monoclinic Ba7Cu5 in #12 / DFT (r2SCAN) / shear modulus: 8 GPa / Young's modulus: 20 GPa
monoclinic Cu11Mn13O32 in #12 / r²SCAN+U / shear modulus: 55 GPa / Young's modulus: 148 GPa
orthorhombic Ti5Ir in #65 / r²SCAN+D4 / shear modulus: 53 GPa / Young's modulus: 140 GPa
tetragonal Ca2In5Bi in #123 / DFT (r2SCAN) / shear modulus: 16 GPa / Young's modulus: 43 GPa
orthorhombic KLi2As in #59 / DFT (r2SCAN) / shear modulus: 14 GPa / Young's modulus: 35 GPa
tetragonal Rh4Pd2In2C in #123 / DFT (r2SCAN) / shear modulus: 71 GPa / Young's modulus: 189 GPa
orthorhombic W3O8 in #55 / r²SCAN+U / shear modulus: 91 GPa / Young's modulus: 237 GPa
rhombohedral CaNi4O8 in #166 / DFT (r2SCAN) / shear modulus: 58 GPa / Young's modulus: 147 GPa
orthorhombic LiHgVO4 in #63 / r²SCAN+rVV10 / shear modulus: 21 GPa / Young's modulus: 56 GPa
orthorhombic ordered Zr0.75Ti0.25N in #65 / DFT (r2SCAN) / shear modulus: 163 GPa / Young's modulus: 406 GPa
CuCr2S4 in Fd-3m / DFT (r2SCAN) / shear modulus: 42 GPa / Young's modulus: 111 GPa
rhombohedral Sc4N3 in #166 / DFT (r2SCAN) / shear modulus: 88 GPa / Young's modulus: 220 GPa
MgGa2N2 in R-3m / DFT (r2SCAN) / shear modulus: 108 GPa / Young's modulus: 262 GPa
orthorhombic Gd4Mo4O11 in #55 / r²SCAN+U / shear modulus: 59 GPa / Young's modulus: 153 GPa
cubic HfNiBi in #216 / DFT (r2SCAN) / shear modulus: 39 GPa / Young's modulus: 105 GPa
hexagonal Sc3CuAl3Ge2 in #189 / DFT (r2SCAN) / shear modulus: 67 GPa / Young's modulus: 165 GPa
cubic CaCu4In in #216 / DFT (PBEsol) / shear modulus: 46 GPa / Young's modulus: 119 GPa
monoclinic scandium(III) telluride (Sc2Te3) in #12 / r²SCAN+rVV10 / shear modulus: 29 GPa / Young's modulus: 70 GPa
La2Ag3Zn in Cm / DFT (r2SCAN) / shear modulus: 17 GPa / Young's modulus: 46 GPa
antiperovskite Sr3GeO in #62 / DFT (r2SCAN) / shear modulus: 36 GPa / Young's modulus: 86 GPa
RbSF5 in Pnma / r²SCAN+rVV10 / shear modulus: 8 GPa / Young's modulus: 21 GPa
orthorhombic MgMn2Ga2O8 in #44 / r²SCAN+U / shear modulus: 72 GPa / Young's modulus: 185 GPa
monoclinic Sc2OI3 in #12 / r²SCAN+rVV10 / shear modulus: 12 GPa / Young's modulus: 31 GPa
triclinic InSe3 in #1 / r²SCAN+rVV10 / shear modulus: 9 GPa / Young's modulus: 24 GPa
Cr23C6-type Ni20Al3B6 / DFT (r2SCAN) / shear modulus: 100 GPa / Young's modulus: 263 GPa
rhombohedral InGeSe3 in #148 / r²SCAN+rVV10 / shear modulus: 18 GPa / Young's modulus: 46 GPa
hexagonal Ni3Zn4 in #176 / DFT (r2SCAN) / shear modulus: 58 GPa / Young's modulus: 155 GPa
orthorhombic Hf4PdCu in #65 / DFT (r2SCAN) / shear modulus: 57 GPa / Young's modulus: 150 GPa
Ni3Sn-type Ti3In / DFT (PBEsol) / shear modulus: 47 GPa / Young's modulus: 124 GPa
tetragonal Ta4NiGa in #124 / DFT (r2SCAN) / shear modulus: 133 GPa / Young's modulus: 330 GPa
tetragonal Hf5Bi4 in #87 / r²SCAN+rVV10 / shear modulus: 21 GPa / Young's modulus: 58 GPa
monoclinic Tl3CuBr6 in #14 / r²SCAN+rVV10 / shear modulus: 10 GPa / Young's modulus: 27 GPa